Calculated properties

When RuSe2 (space group C2/m) is calculated with r2SCAN+D3(BJ), the average layer-to-layer distance is 5.767 Å.